DFT results

Q: What does optB88-vdW//r2SCAN+rVV10 give for GaCl3 adsorbed on amorphous HfO₂ surface with an OH density of 6.7 nm⁻² (1.19 nm² periodic slab model) (remark: not checked against measurements; includes a surface proton's move; one patch of a glass that a learned potential made)?
A: The E_ads of the molecule (negative = bound) is -2.19 eV.

Q: What does HSE06-D3(BJ)//r2SCAN+rVV10 give for HfCl4 adsorbed on a full inhibitor layer of benzoic acid (bound by PhCOOH + OH* → C7H5O2* + H2O; 3.4 per nm²) on amorphous SiO₂ surface with an OH density of 4.1 nm⁻² (1.45 nm² periodic slab model) (remark: not checked against measurements; one patch of a glass that a learned potential made; the slab has a lower form)?
A: The E_ads of the molecule (negative = bound) is -1.06 eV.

Q: What does r2SCAN+rVV10 give for MoCl5 adsorbed on a full inhibitor layer of acetone (bound by acetone → C3H5O* + ½ H2; 4.7 per nm²), less one molecule per cell, on bare (110) face of tungsten (1.48 nm² periodic slab model) (remark: not checked against measurements; the inhibitors move aside, over an unknown barrier)?
A: The E_ads of the molecule (negative = bound) is -2.94 eV.

Task: estimate the r2SCAN+rVV10 result for (1-ethyl-1,4-cyclohexadiene)(ethylbenzene)ruthenium adsorbed on TiN(111), with a full layer of O in the places of the next N, and H on one O in three (0.93 nm² cell) (remark: not checked against measurements; crowded by its periodic images).
Answer: E_ads of the molecule (negative = bound) -1.40 eV

Q: What does rev-vdW-DF2//r2SCAN+rVV10 give for dimethylbis(methylcyclopentadienyl)hafnium adsorbed on a full inhibitor layer of (dimethylamino)trimethylsilane (bound by SiMe3(NMe2) → SiC5H14N* + ½ H2; 1.9 per nm²) on bare Ru(0001) (1.57 nm² cell) (remark: not checked against measurements)?
A: The E_ads of the molecule (negative = bound) is -0.66 eV.